Calculated properties

Crystal, Space group, System, Method, Binding energy of the lowest direct exciton [eV], Energy of the lowest bright exciton [eV]
CaPtH4, Immm, "(100) surface, 3.9 Å film", HSE06+BSE, 1.533, 2.245